Calculated properties

The (110) surface of ZrTaIr2 [P4/mmm] (8.4 Å film) was studied in HSE12s, where its density of states within about 0.2 eV of the Fermi energy equals 0.731 states/eV per atom.
CrV2S6 [P-1] was studied in SOGGA11, where its density of states within about 0.4 eV of the Fermi energy equals 0.574 states/eV per atom, its spin polarisation of the electronic states near the Fermi level equals -8.69 % and its maximum local spin moment equals 1.927 μ_B.
Ga3InP2As2 [Amm2] was studied in HSE06, where its theoretical largest energy gap near the Fermi level equals 1.346 eV and its theoretical occupied-unoccupied gap equals 1.346 eV.
A substitutional tantalum impurity at the tin site in NaCl-type tin selenide (1-in-16 replacement) was studied in MACE-MPA-0 (machine-learned potential), where its substitution energy E_sub equals 0.71 eV.